Simulation summary

SnCuBa(100) surface in P4/nmm, 11.7 Å thick; r2SCAN; average nearest-neighbor distance ⟨dNN⟩ 2.858 Å; distance between the top and bottom atomic planes of the slab 9.822 Å; minimum atomic pair distance r_min 2.590 Å
CuSrSF(100) surface in P4/nmm, 5.8 Å thick; HSE06; average nearest-neighbor distance ⟨dNN⟩ 2.312 Å; distance between the top and bottom atomic planes of the slab 4.325 Å; minimum atomic pair distance r_min 2.219 Å
HgTlLiTe2(110) surface in C2/m, 8.6 Å thick; HSE06; average nearest-neighbor distance ⟨dNN⟩ 2.821 Å; distance between the top and bottom atomic planes of the slab 8.241 Å; minimum atomic pair distance r_min 2.587 Å
GaRhLa2(010) surface in P2_1/m, 5.9 Å thick; r2SCAN; average nearest-neighbor distance ⟨dNN⟩ 2.687 Å; distance between the top and bottom atomic planes of the slab 4.229 Å; minimum atomic pair distance r_min 2.506 Å
manganese(IV) oxide (MnO2) in I4/m, (110) surface plane, 13.7 Å thick; HSE06 (remark: not the ground state); average nearest-neighbor distance ⟨dNN⟩ 1.851 Å; distance between the top and bottom atomic planes of the slab 12.91 Å; minimum atomic pair distance r_min 1.800 Å
Si2GeN4(010) surface in P2_1/m, 5.9 Å thick; r2SCAN; average nearest-neighbor distance ⟨dNN⟩ 1.683 Å; distance between the top and bottom atomic planes of the slab 4.911 Å; minimum atomic pair distance r_min 1.602 Å
LuYO3(0001) surface in R-3, 14.9 Å thick; HSE06; average nearest-neighbor distance ⟨dNN⟩ 2.171 Å; distance between the top and bottom atomic planes of the slab 13.54 Å; minimum atomic pair distance r_min 2.055 Å
Ga2Co5Mn(100) surface in I4/mmm, 8.0 Å thick; PBEsol; average nearest-neighbor distance ⟨dNN⟩ 2.372 Å; distance between the top and bottom atomic planes of the slab 6.490 Å; minimum atomic pair distance r_min 2.297 Å